DFT results

- Ga2LaSi2Y (P-3m1): WC DOS within ~0.2 eV of EF 0.230 states/eV per atom
- T′-phase lanthanum cuprate, (110)-plane biaxial strain: +3%: PBEsol DOS within ~0.2 eV of EF 0.121 states/eV per atom, energy relative to the unstrained structure 21.23 meV per atom, average of the two in-plane principal stresses (tension taken as positive) 7.776 GPa
- TiNbSn2As2 (P4mm): HSE06 DOS within ~0.2 eV of EF 0.203 states/eV per atom
- Al3PtRu2 (P4/mmm): PBEsol DOS within ~0.2 eV of EF 0.477 states/eV per atom, Hill shear modulus 104.7 GPa, Young's modulus (Voigt–Reuss–Hill average) 270.2 GPa, elastic constant C11 319.6 GPa, elastic constant C12 176.7 GPa, elastic constant C13 143.7 GPa
- NbMo4Pt2Rh (P-4m2): SOGGA11 DOS within ~0.2 eV of EF 0.453 states/eV per atom
- Au2Cu2SbSn (I4mm), (001)-plane biaxial strain: +2%: r2SCAN-L DOS within ~0.2 eV of EF 0.291 states/eV per atom
- TiCu3 (Pmmn): WC DOS within ~0.2 eV of EF 0.661 states/eV per atom
- LaCuPdIn (R3m): mBEEF DOS within ~0.2 eV of EF 0.678 states/eV per atom, average vF 4.536 10⁵ m/s
- Ga5IrZr (P4/mmm): HSE06 DOS within ~0.2 eV of EF 0.304 states/eV per atom
- CoAu (P4/nmm): PBEsol DOS within ~0.2 eV of EF 0.802 states/eV per atom, average vF 3.398 10⁵ m/s, spin polarization P close to the Fermi level -62.79 %, largest single-site spin moment (m_max) 1.712 Bohr magnetons
- BaNSn (P4_2/mmc): MS-B86bl DOS within ~0.2 eV of EF 0.544 states/eV per atom
- B19 MoRh, under uniaxial strain of +1.2% in the [010] direction: WC DOS within ~0.2 eV of EF 0.779 states/eV per atom, average vF 5.086 10⁵ m/s, energy relative to the unstrained structure 3.241 meV per atom, axial stress under uniaxial loading (tensile positive) 5.609 GPa
- ordered Ta0.5Nb0.5SiC2 (P3m1), (10-10)-plane biaxial strain: -4.5%: HSE06 (remark: doubtful) DOS within ~0.2 eV of EF 0.254 states/eV per atom
- C3GeSi4 (P-43m), (001)-plane biaxial strain: +1%: LDA DOS within ~0.2 eV of EF 0.137 states/eV per atom, energy relative to the unstrained structure 2.007 meV per atom, average of the two in-plane principal stresses (tension taken as positive) 2.962 GPa
- FeOPdTe (P4/nmm), -1.5% [110] uniaxial strain, lateral dimensions fixed: r2SCAN (remark: doubtful: it relaxed to a cell whose proportions differ from the given one's by over 8%) DOS within ~0.2 eV of EF 0.438 states/eV per atom, spin polarization P close to the Fermi level -31.46 %, largest single-site spin moment (m_max) 3.721 Bohr magnetons, energy relative to the unstrained structure 3.133 meV per atom, axial stress under uniaxial loading (tensile positive) -3.821 GPa
- Mo8W (I4/mmm), (100)-plane biaxial strain: +3.6%: vdW-DF-cx DOS within ~0.2 eV of EF 0.666 states/eV per atom
- ZrPtAg2 (Cmcm), on the lattice of ZrPtPd2: PBEsol DOS within ~0.2 eV of EF 0.802 states/eV per atom
- B2 MnNi, +1.6% [110] uniaxial strain, lateral dimensions fixed: r2SCAN-L DOS within ~0.2 eV of EF 0.708 states/eV per atom, average vF 3.376 10⁵ m/s, spin polarization P close to the Fermi level -54.90 %, largest single-site spin moment (m_max) 3.720 Bohr magnetons, energy relative to the unstrained structure 1.465 meV per atom, axial stress under uniaxial loading (tensile positive) 3.904 GPa
- Hf3Si (Pm-3m): rSCAN (remark: doubtful) DOS within ~0.2 eV of EF 0.674 states/eV per atom
- BaRu2Sb2 (I4/mmm): HSE06 DOS within ~0.2 eV of EF 0.229 states/eV per atom
- Mo2Ru (Cmme), with the lattice vectors of Mo2Ag: PBEsol DOS within ~0.2 eV of EF 1.215 states/eV per atom, direction-averaged Drude plasma frequency 5.939 eV, direction-averaged ρλ 6.822 10⁻¹⁶ Ω m²
- Pt2Si (I4/mmm): HSE12 DOS within ~0.2 eV of EF 0.193 states/eV per atom, average vF 13.31 10⁵ m/s
- ordered CaIn0.5Ga0.5N (P4mm), pressurized to 3 GPa: HISS DOS within ~0.2 eV of EF 0.097 states/eV per atom
- LaCuAl3 (I4mm), on the lattice of LaAuAl3: BLYP DOS within ~0.2 eV of EF 0.334 states/eV per atom